{"formula": "BiTeI", "sg": "P3m1", "xc": "r2SCAN+rVV10", "computed band gap [eV]": 1.47, "experiment": "optical gap = 0.39 eV (295 K, absorption)"}